With revTPSS, we obtain for NbReS2Se2 (P-6m2) a D(E) averaged from about 0.2 eV below to about 0.2 eV above E_F of 0.669 states/eV per atom, a spin polarization P close to the Fermi level of 21.22 % and a maximum site-projected spin moment of 0.399 μB.
With revPBE, we obtain for TaWMo2P4 (Pmm2) (-1.6% biaxial strain in the (001) plane) a D(E) averaged from about 0.2 eV below to about 0.2 eV above E_F of 0.378 states/eV per atom.
With SCAN, we obtain for Li3Au (Fm-3m) a D(E) averaged from about 0.2 eV below to about 0.2 eV above E_F of 0.298 states/eV per atom and an average Fermi velocity of 7.727 10⁵ m/s.
With PBE, we obtain for CoMn (P-6m2) (remark: doubtful) a D(E) averaged from about 0.2 eV below to about 0.2 eV above E_F of 1.378 states/eV per atom and an average Fermi velocity of 3.041 10⁵ m/s.
With PBEsol, we obtain for Ag6InSn (Pmm2) a D(E) averaged from about 0.2 eV below to about 0.2 eV above E_F of 0.311 states/eV per atom.
With PBE, we obtain for PtCoSi (F-43m) a D(E) averaged from about 0.2 eV below to about 0.2 eV above E_F of 1.215 states/eV per atom and an average Fermi velocity of 2.583 10⁵ m/s.
Calculations on PtPdSi2 (Pmc21) (+3% shear strain between [010] and [100]) with PBEsol yield a D(E) averaged from about 0.2 eV below to about 0.2 eV above E_F of 0.244 states/eV per atom, a strain energy of 3.579 meV/atom and a shear stress σ_s of 2.595 GPa.
With PBEsol, we obtain for LiCuO4 (Amm2) a D(E) averaged from about 0.2 eV below to about 0.2 eV above E_F of 0.671 states/eV per atom.
With PBE, we obtain for PtLiGe2 (Pnnm) a D(E) averaged from about 0.2 eV below to about 0.2 eV above E_F of 0.319 states/eV per atom.
With PBEsol, we obtain for Li2RhGa (F-43m) (biaxial ε_∥ = +3%, (001) plane) a D(E) averaged from about 0.2 eV below to about 0.2 eV above E_F of 0.334 states/eV per atom, an average Fermi velocity of 7.496 10⁵ m/s and a mean in-plane normal stress in the tension-positive convention of 3.026 GPa.
With MS2, we obtain for Ti3AlB (Pm-3m) (-3.6% uniaxial strain along [110], other dimensions held) a D(E) averaged from about 0.2 eV below to about 0.2 eV above E_F of 0.551 states/eV per atom.
With r2SCAN, we obtain for ordered Sn1.5Ge0.5Pb (Imm2) a D(E) averaged from about 0.2 eV below to about 0.2 eV above E_F of 0.157 states/eV per atom.
Calculations on PtNiCuAl (P4mm) with PBE yield a D(E) averaged from about 0.2 eV below to about 0.2 eV above E_F of 0.492 states/eV per atom and an average Fermi velocity of 4.494 10⁵ m/s.
With PBEsol, we obtain for Sc2AgGeN4 (P-6m2) (shear strain of +2.25% between the [0001] and [11-20] directions) (remark: doubtful) a D(E) averaged from about 0.2 eV below to about 0.2 eV above E_F of 0.202 states/eV per atom.
Calculations on Pt2TaSi (Pmc21) (+1.5% uniaxial strain along [001], other dimensions held) with r2SCAN yield a D(E) averaged from about 0.2 eV below to about 0.2 eV above E_F of 0.462 states/eV per atom.
With AM05, we obtain for Pb2ZrNbO6 (Fm-3m) (shear strain of +2.25% between the [110] and [001] directions) a D(E) averaged from about 0.2 eV below to about 0.2 eV above E_F of 0.355 states/eV per atom.